Computed values

alpha-alumina, Pd_{Al} defect, charge 0, spin 1/2, about C1 symmetry, nucleus: Pd with 6 O at 1.98 to 2.14 Å, part of the defect and with the most spin by r2SCAN on HSE06 geometries → spin-up minus spin-down electron count in the atom's Voronoi cell 0.613 electrons
hexagonal lanthanum oxide, Ti_{La} defect, charge 0, spin 1/2, about Cs symmetry, nucleus: O with 1 Ti at 1.98 Å and 3 La at 2.36 to 2.37 Å, 1.98 Å from the atom with the most spin by r2SCAN on HSE06 geometries → spin-up minus spin-down electron count in the atom's Voronoi cell 0.040 electrons
IGZO in P2/m, W_{In}–N_{O} pair, Ga and Zn ordered in rows, charge +1, spin 1/2, on the In site with 6 O at a mean 2.19 Å and the O site with 1 Ga and 3 In at a mean 2.15 Å, about Cs symmetry, nucleus: O with 1 Ga at 1.96 Å and 3 In at 2.18 to 2.22 Å, 4.09 Å from the atom with the most spin, mean of 2 alike by HSE06 hybrid DFT (remark: sensitive to the k-mesh) → integrated p spin density inside the atomic PAW sphere 0.006 electrons
copper dialuminide in I4/mcm, Mn–Mn solute pair (both atoms on Cu lattice sites), modelled in a 96-site supercell of the θ phase by PBEsol on rescaled r2SCAN geometries (remark: not checked against measurements; the functionals find different magnetic states; only an order of magnitude, with no vibrational entropy) → log₁₀ K_pair at 100 °C (dilute-limit equilibrium ratio of pair concentration to the product of isolated-solute concentrations, all per host atom) 5.5, log₁₀ K_pair at 400 °C (dilute-limit equilibrium ratio of pair concentration to the product of isolated-solute concentrations, all per host atom) 3.3
Pb2ZrTiO6 in R3m, Pd on Ti's site, in the growth that favours it most, with chemical potentials relative to the elements of -0.15 eV for Pd and -8.05 eV for Ti by r2SCAN with HSE06 band edges (remark: not checked against measurements) → formation energy at the VBM for charge state 0 1.11 eV, formation energy at the VBM for charge state -1 3.13 eV, formation energy at the VBM for charge state -2 5.25 eV, formation energy at the VBM for charge state -3 7.99 eV, formation energy at the VBM for charge state -4 10.26 eV, defect formation energy E^f for a mid-gap Fermi level 1.11 eV
4H-silicon carbide in P63mc, V_{Si}–Mg_{Si} pair, both defects at cubic (k) sites of the Si sublattice, net magnetic moment 0 μB at q = 0 and 1 μB at q = -1, not the lowest-energy form but a metastable one at q = -1 by DD-r2SCAN (remark: the same atoms are lower as another defect; the spin is unsure; may be a broken-symmetry spin state; such barriers missed their lab check, and real ones can be far lower) → Marcus barrier height for hole trapping at the defect with charge -1 1.23 eV
gas-phase dissociative electron attachment e⁻ + SeCl(NEt2) → Se(NEt2) + Cl⁻ by CCSD(T)//ωB97X-D3(BJ) (remark: not checked against measurements) → 0 K thermochemical threshold energy -1.00 eV
bond-cleaving attack of water, assisted by NH3, on the Si–O bond of the SiON cluster model Si(NH2)2(OH)-OSiH3 in the aqueous phase, extra explicit waters: 3, etchant: 1 M, mechanism: associative, path: alternative to the lowest found by r2SCAN-D4/SMD//B3LYP-D4 (remark: this method missed its lab check) → largest free energy barrier at 25 °C measured from the reactants or any preceding minimum 76.0 kJ/mol
SiO2 on 4H-SiC(1-100), Si atom (bonded to 4 O at 1.59 to 1.77 Å; 3.9 Å from the defect's centre; 3.0 Å into the amorphous SiO2 from the interface) at an O vacancy (charge +2; 4.6 Å into the amorphous SiO2 from the interface) in a stack by HSE06 ΔSCF (remark: atoms' shifts narrowly missed their lab check; one small model of the interface; atoms move off their sites; the frozen core made Si's shifts 12% too large in test molecules; includes this model's interface dipole; not converged with the cell's size) → ΔEB(Si 2p) relative to the mean EB inside the 4H-SiC without the defect 3.81 eV
HCO* on Ru(10-15) bearing 2.4 pre-adsorbed N,N′-dimethylacetamidinate (Me-amd) ligands per nm², 1.69 nm² cell, Me-amd: N,N'-dimethylacetamidinate by optB88-vdW//rev-vdW-DF2 (remark: the same calculation in rev-vdW-DF2 missed its lab check on clean surfaces; an adsorbed state may be short-lived; the clean surface's cell may differ in width) → change in adsorbate binding energy from the clean surface (positive = weakened, negative = strengthened) 0.22 eV
platinum dialuminide in Fm-3m, fluorite lattice, stretched by the same strain in all directions in the (100) plane, thickness free to change by r2SCAN meta-GGA (remark: past the first instability in r2SCAN) → average in-plane true stress at 12% biaxial strain 18.5 GPa, average in-plane true stress at 14% biaxial strain 20.1 GPa, average in-plane true stress at 16% biaxial strain 21.5 GPa, average in-plane true stress at 18% biaxial strain 22.6 GPa, average in-plane true stress at 20% biaxial strain 23.4 GPa, average in-plane true stress at 22% biaxial strain 23.8 GPa
ditantalum silicide in I4/mcm, isolated [100] wire in vacuum, 0.83 nm in diameter,, Ta14Si7 per period, 21 atoms in total by r2SCAN meta-GGA → proportion of bulk bonds up to 3.16 Å long missing from the unrelaxed as-cut structure 32 %, undercoordinated atom fraction (as cut, before relaxation) 76 %
Mg3CdTe4 in P-43m, C on Te's site, an ordered alloy by HSE06 hybrid DFT (remark: this charge state isn't settled) → distance between C and its nearest neighbor Te in the +3 charge state 2.16 Å, distance of the C atom from the lattice site, charge +3 2.09 Å, distance between C and its nearest neighbor Te in the +2 charge state 2.05 Å, distance of the C atom from the lattice site, charge +2 1.21 Å, distance between C and its nearest neighbor Te in the +1 charge state 2.17 Å, distance of the C atom from the lattice site, charge +1 1.32 Å
aqueous Si(GeH3)3-GeH3 + HF + H3O⁺ reaction (Si–Ge cleavage, SiGe cluster model), 3 more waters included explicitly, 1 mol dm⁻³ etchant with its components already associated, proceeds directly with no adduct by ωB97M-V/SMD//B3LYP-D4 (remark: this method missed its lab check; the change with temperature is unreliable; ωB97M-V's barriers for Ge and SiGe are far above those from measured etch rates) → largest free energy barrier at 80 °C measured from the reactants or any preceding minimum 152.9 kJ/mol, per-bond log10 TST rate (rate in s⁻¹) for 1 M preassociated etchant at T = 80 °C -9.7
diffusion of the W self-interstitial along the coincidence interface of tetragonal WSi2(110) with Ta-terminated WC-type TaN(0001), 4:9 heterointerface supercell, azimuthal angle 0.2°, misfit strain of 3.1% and 2.3% accommodated in TaN by r2SCAN meta-GGA (remark: this method missed its lab check; an idealized interface; may depend on the cell's width; the defect's lowest form includes an antisite, and might come apart; a path might leave an antisite behind) → diffusion barrier along [-111] 3.24 eV, in-plane diffusion barrier normal to [-111] 3.24 eV, migration barrier along the easiest direction, referenced to bulk 1.59 eV, migration barrier in the easiest direction minus the bulk's, plus the segregation energy -3.00 eV
MgZnSe2 in P-4m2, Pt_{Zn} defect, chemically ordered alloy by DD-RSH-CAM → zero-phonon line for hole capture in charge state -1 2.25 eV, relaxation energy E_rel (hole capture, initial charge -1) 0.96 eV, mean phonon energy ħω for hole capture at q = -1 17 meV, lower bound on the electron–phonon coupling strength (Huang–Rhys S) for hole capture at defect charge -1 57.0, classical activation barrier to radiationless hole capture at a centre of charge -1 0.43 eV, vertical emission energy for radiative hole capture by the -1 state 1.29 eV
hafnium silicate in I41/amd, Sc_{Hf} defect, charge 0, spin 1/2, about C1 symmetry, nucleus: Si with 4 O at 1.59 to 1.67 Å, 1.67 Å from the atom with the most spin by DD-PBE0 on HSE06 geometries (remark: a lower, rearranged state exists; the isotropic part lacks core polarization) → ²⁹Si isotropic hyperfine coupling constant 25.1 MHz, ²⁹Si dipolar hyperfine coupling T (A∥ = a_iso + 2T) -0.76 MHz
MoN in Pnma, S trapped at a vacancy of N, S next to 6 Mo and 6 N, including the vacancy's formation, S taken from H2S with release of H2, removed N referred to the pure element by r2SCAN+rVV10 on rescaled r2SCAN geometries (remark: not checked against measurements; the defect's cell may have distorted, which slightly raises its energy) → solution energy without ZPE correction 2.05 eV, solution energy E_sol with r²SCAN ZPE 2.00 eV
additional Ar atom in a-Ti37Al27C36, in one cell, at the highest saddle of the easiest endless path, with nearby atoms Ti 2.30, C 2.48, Al 2.56, Ti 2.63 Å away, without zero-point energy by PBEsol on rescaled r2SCAN geometries (remark: not checked against measurements; a saddle's energy may be too low, if the glass itself settled; an unconverged hop may be higher; for H in metallic glasses such barriers are mostly above the measured ones; a learned potential made the glass) → permeation activation energy per atom relative to Ar gas 6.36 eV
hydroxylated anatase TiO2(001) with 4.7 terminal OH/nm², reaction O-H* + SiH2Cl2 → O-SiH2Cl* + HCl (first ligand exchange), 1.28 nm² simulation cell by r2SCAN+rVV10 (remark: this method missed its lab check on barriers; a more strongly bound state lies off this path; other bonds change too; the saddle covers only part of the step) → barrier height referenced to the adsorbed state 0.44 eV
amorphous Si3N4 with 4.3 NH2 and 4.3 NH per nm², etch step (*N)2(*NH)SiF + HF(g) + NH3(g) → (*N)(*NH)SiF2 + *NH + NH3(g) (HF breaking the Si-N back bond (to *N), with NH3 as the proton's relay), at the Si that starts bonded to F at 1.61, N at 1.70, N at 1.78 and N at 1.82 Å, whose 1.78 Å bond breaks, 1.16 nm² cell by r2SCAN+rVV10 (remark: one patch of a glass that a learned potential made; one site of one small amorphous model; the surface is metastable, as it has a lower form) → zero-point correction ΔE_ZPE to the adsorption energy of the co-adsorbed reactant pair 0.15 eV
O interstitial defect in the vicinity of the orthorhombic Hf0.5Zr0.5O2(100)/a-SiO2 interface, 5.6 Å into the orthorhombic Hf0.5Zr0.5O2 from interface 2, bonded to 2 Hf + 1 O at charge 0, bonded to 2 Hf + 1 Zr at charge -2 by HSE06 hybrid DFT (remark: one site in one model; a metastable level; this method missed its lab check; includes rebonding) → optical (-1 → 0) transition level above the o-Hf0.5Zr0.5O2 VBM 0.20 eV, relaxation energy after the vertical transition from charge -1 to 0 2.68 eV, ΔQ between the relaxed geometries of charge states 0 and -1 4.3 amu^½ Å
amorphous In-Ga-Zn oxide (In:Ga:Zn = 1:2:1), O atom (bonded to 3 In and 1 Ga; 3.85 Å from the defect) at an O vacancy (charge 0; the missing O was bonded to 1 In and 2 Zn; nearest metals Zn at 1.6 Å, In at 1.6 Å, Zn at 1.9 Å, Ga at 3.4 Å and Ga at 3.6 Å) by LAK on r2SCAN geometries (remark: such values missed their lab check; a learned potential made the glass) → oxygen-17 quadrupolar coupling C_Q 2.37 MHz
hydroxylated m-HfO2(-111) with 2.3 terminal and 2.3 bridging OH per nm², reaction O-H* + AsCl3 → O-AsCl2* + HCl (first ligand exchange), computational cell spanning 1.31 nm^2 by r2SCAN+rVV10 (remark: not checked against measurements; the reference surface relaxed to a lower form; the surface rearranged as it relaxed) → E_rxn (non-interacting reactants to non-interacting products) -0.67 eV, energy of reaction ΔEr at the most favourable site studied (reactants and products both separated) -0.82 eV, ΔE_rxn from separated reactants to products still adsorbed on the surface -1.07 eV, energy change on desorption of the product molecule (adsorbed → gas) 0.40 eV
the product complex of the gas-phase protolysis Ir(cod)Cp + N2H4 → Ir(NH2NH)(cod) + CpH, singlet; cod: 1,5-cyclooctadiene by PW6B95-D3(BJ)//ωB97X-D3(BJ) (remark: not checked against measurements) → relative enthalpy ΔH at 298 K (isolated reactants taken as zero) 87.8 kJ/mol
germanium, Sn_{Ge}–N_{Ge} pair, exp. lattice, q = +1, C3v by r2SCAN meta-GGA → ⟨d(N–Ge)⟩ (defect N, 3 neighbors, 64-site cell, 1 k-point) 2.109 Å, total spin magnetic moment 0 μB
molybdenum phosphide in P-6m2, B_{i} defect, energetically preferred site, B with 3 P and 6 Mo neighbors by r2SCAN meta-GGA → B LVM energy (lowest of 3 modes, fixed host) 42 meV, intermediate ħω of the three localized B modes in a rigid host lattice 72 meV, ħω_max of the three B modes (fixed host) 72 meV
antipolar orthorhombic (Pbca) ZrO2 with Ga on 6.25% of the cation sites and compensating vacancies on 1.56% of the O sites, clamped to the polar phase's (111) plane at +2% biaxial strain, in its own lowest orientation, one quasi-random Zr30Ga2O63 cell by r2SCAN+rVV10 → average QTAIM atomic charge of Ga 1.99 e, average QTAIM atomic charge of Zr 2.69 e, average QTAIM atomic charge of O -1.34 e
hydroxylated rutile SnO2 (110) surface with terminal and bridging OH densities of 4.7 and 4.7 nm⁻² respectively, reaction O-SnMe3* + H2O → O-SnMe2(OH)* + CH4 (co-reactant's ligand exchange; following O-H* + SnMe4 → O-SnMe3* + CH4; the grafted Sn is bonded to one O of the surface), 1.29 nm² simulation cell by ωB97M-V//r2SCAN+rVV10 (remark: r2SCAN+rVV10 missed its lab check on barriers; other bonds change too; sensitive to the slab's thickness) → barrier height referenced to the adsorbed state 1.75 eV, energy of the transition state above the separated reactants 1.08 eV, reverse barrier from the adsorbed products 2.17 eV
a-Si2N2O with 1.7 NH2/nm², 3.4 OH/nm² and 3.4 NH/nm², S atom (in CH3O3S, which has no bond to the surface; bonded to 3 O and C; accepting an H bond from N) of reacted MeSO3H (split into CH3O3S (with no bond to the surface) and H (on N)), surface coverage 0.85 nm⁻² by HSE06 ΔSCF on r2SCAN+rVV10 geometries (remark: its lab check passed, but had no case like this; one small patch, and a learned potential made the glass; the surface is metastable, as it has a lower form; other products may be lower) → S 2p3/2 BE (vs. E_vac of the adsorbate-free surface, one-point calibration to experiment) 172.68 eV
AlP (space group F-43m) doped with 7.6×10²⁰ cm⁻³ Ge occupying 3.12% of the Al sublattice, periodic neutral impurities, r2SCAN lattice of the undoped host, spin-orbit coupling neglected by TASK on r2SCAN geometries (remark: not checked against measurements; dopant states pin the Fermi level, so the carrier count is an estimate) → rigid-band EF − E_CBM of the pure host at equal electron concentration 0.125 eV, DOS at the Fermi level in the rigid-band approximation (undoped host, same electron density) 1.6e+21 per eV per cm³
interstitial H atom near the interface of an Al2O3 layer on Si(001), 0.0 Å into the amorphous Al2O3 from interface 2, the lower (001) face of Si against Al2O3, bonded to 1 Si at charge +1, bonded to 1 Si at charge -1 by HISS (remark: one site in one model; one charge is only metastable; its rebonding leaves an atom further out short of a bond; the same calculation in HSE06 missed its lab check) → (0/-1) charge transition level above the Si VBM -0.35 eV